{"formula": "NO adsorbate on the N/Ti-terminated TiN(100) facet", "xc": "rev-vdW-DF2", "shortest bond from adsorbate N to surface Ti [Å]": 1.86, "shortest bond from adsorbate O to surface Ti [Å]": 2.01, "N-O bond length within the adsorbate [Å]": 1.30}